DFT results

[vdW-DF3-opt2] Cd2MgTe4Zn (Pm, #6), Ag-for-Zn substitution, 1 in 4: theoretical largest E_g near the Fermi energy = 0.928 eV, theoretical energy separation between the highest filled and lowest empty states = 0.000 eV
[HSE06 hybrid DFT] Ag3Na9O16Sb4 (P2, #3): theoretical E_gap = 2.2 eV
[WC] InTa4 (I4/m, #87), (001) face, 3.5 Å film (remark: doubtful): D(E) averaged from about 0.2 eV below to about 0.2 eV above E_F = 1.020 states/eV per atom
[DFT (PBEsol)] Ga3Pd, slab cut parallel to the (100) plane, about 8 Å thick: lattice parameter a = 8.400 Å, lattice parameter b = 9.090 Å, mean distance to the closest neighbouring atom = 2.512 Å, distance between the outermost atomic planes = 6.800 Å
[r2SCAN meta-GGA] Al2GaLi3O6 (Cm, #8): highest Γ-point phonon frequency of the simulation cell = 890.3 cm⁻¹, energy relative to the composition-weighted average of LiAlO2 and LiGaO2 in their R3m forms = -2.946 meV/atom
[WC] Au2RuZr (P4/mmm, #123), neutral Ru monovacancy, 32-atom cell (remark: doubtful): D(E) averaged from about 0.4 eV below to about 0.4 eV above E_F = 0.457 states/eV per atom
[r2SCAN+SOC] Ag4GeSb3Te8 (R-3m, #166), Se-for-Te substitution (next to 3 Ag and 3 Sb), 1 in 16: D(E) averaged from about 0.4 eV below to about 0.4 eV above E_F = 0.270 states/eV per atom
[r2SCAN meta-GGA] GaNbO4 (gallium niobate) (I41md, #109), (110) face, 4.6 Å film: surface energy σ = 0.9 J/m^2
[HSE06 hybrid DFT] CdCu2Se4Si (I-42m, #121), Sb-for-Se substitution, 1 in 16 (remark: doubtful: it includes the strain energy of another functional's geometry): ΔE_sub = 2.1 eV
[HISS] IrZr (Cmcm, #63), (001) face, 6.5 Å film (remark: doubtful: it includes the strain energy of another functional's geometry): surface energy σ = 2.4 J/m^2
[MS-B86bl] Ga2In3Mg4 (C2/m, #12), (110) face, 8.0 Å film (remark: doubtful: it includes the strain energy of another functional's geometry): surface energy σ = 0.6 J/m^2
[HISS] ilmenite-type LN: theoretical largest E_g near the Fermi energy = 6.455 eV, theoretical energy separation between the highest filled and lowest empty states = 6.455 eV [experiment: LiNbO3 (R3c): optical gap 3.78 eV (single crystal, indirect, non-reduced crystal, optical absorption)]
[r2SCAN+D3(BJ)-ATM] AlSr (Cmcm, #63), neutral Al monovacancy (10-fold site), 32-atom cell: D(E) averaged from about 0.4 eV below to about 0.4 eV above E_F = 0.674 states/eV per atom
[HSEsol] NaRbSe (P4/nmm, #129), (100) face, 12.0 Å film: ionization potential (IP) = 4.3 eV
[HSE06 hybrid DFT] MnB (Cmcm), (100) surface, 5.8 Å film: E_vac − E_F = 4.0 eV
[SevenNet-l3i5+D3(BJ) (machine-learned potential)] CuSbSr2 (I4/mmm, #139): C44 = 16.55 GPa, Poisson's ratio (Hill) = 0.346, longitudinal acoustic velocity (polycrystalline average) = 3.393 km/s, shear sound speed (polycrystalline) = 1.647 km/s, Θ_D (elastic) = 179.2 K
[SOGGA] chalcopyrite copper gallium disulfide, Se-for-Ga substitution, 10% Se: net spin magnetisation per cell = 1 μ_B, largest atomic spin magnetic moment = 0.187 μ_B
[optB86b-vdW] Sb4Te3SeBr4 (P3m1): electron effective mass = 0.21 m₀
[r2SCAN meta-GGA] cinnabar-type mercuric selenide, Re-for-Hg substitution, 1 in 12: lattice parameter c = 10.13 Å, average distance from the dopant site to its 2 nearest neighbors = 2.484 Å, relative change in mean atomic volume = -5.136 %
[HSE06 hybrid DFT] Al3CoCu (R3m, #160) (remark: doubtful: it includes the strain energy of another functional's geometry): ΔE_f = 0.0 eV atom⁻¹
[r2SCAN meta-GGA] HfNi2Si2 (I4/mmm), Pb substituting for Ni, 25% Pb: lattice parameter a = 3.785 Å, lattice parameter c = 10.46 Å, average distance from the dopant site to its 4 nearest neighbors = 2.614 Å, relative change in mean atomic volume = 12.29 %
[WC] BeNaP (P4/nmm, #129), (100) face, 11.2 Å film: ionization potential (IP) = 3.6 eV
[SevenNet-0 (machine-learned potential)] Cl6MgRbRh (P312, #149): C44 = 6.29 GPa, Poisson's ratio (Hill) = 0.307, longitudinal acoustic velocity (polycrystalline average) = 3.264 km/s, shear sound speed (polycrystalline) = 1.724 km/s, Θ_D (elastic) = 187.1 K
[HSE06 hybrid DFT] Mo2SSe2Te, Sb substituting for Te in a sheet, 25% Sb: distance between the outermost atomic planes = 3.718 Å, average distance from the dopant site to its 3 nearest neighbors = 2.786 Å, per-atom area change ΔA/A_0 = -0.803 %
[HISS] Ga4IrPt3Sr2 (C222, #21), Sn-for-Ga substitution (site 3 of 3), 1 in 12: D(E) averaged from about 0.4 eV below to about 0.4 eV above E_F = 0.350 states/eV per atom
[DFT (PBEsol)] Cs2IrO6Pd (P-3m1, #164), neutral Cs monovacancy, 30-atom cell, from the pure elements (remark: not the ground state): ΔE_f = 4.3 eV
[DFT-LDA] Cd3SSe2 (P3m1, #156), neutral Se monovacancy (site 1 of 4), 36-atom cell, from the pure elements (remark: doubtful: it includes the strain energy of another functional's geometry): ΔE_f = 3.3 eV
[r2SCAN meta-GGA] CuZr2 (I4/mmm, #139), (110) face, 11.3 Å film: E_vac − E_F = 3.8 eV
[r2SCAN+D3(BJ)] Hf2NbS3Te3 (P3m1, #156), Bi-for-Te substitution (site 2 of 3), 1 in 12: lattice parameter a = 3.660 Å, lattice parameter c = 19.31 Å, average distance from the dopant site to its 3 nearest neighbors = 3.022 Å, relative change in mean atomic volume = -0.633 %
[HSE06 hybrid DFT] As5Ga7Sb2 (P1, #1), neutral As on the Sb site (site 2 of 2), 28-atom cell: theoretical largest E_g near the Fermi energy = 0.759 eV, theoretical energy separation between the highest filled and lowest empty states = 0.759 eV
[r2SCAN+SOC] MgSc4AgZn2 (R-3m), (11-20) surface, 9.6 Å film (remark: doubtful: it includes the strain energy of another functional's geometry): surface energy σ = 1.3 J/m^2
[WC] Ba2PbPdO4 (I4/mmm): theoretical E_gap = 0.0 eV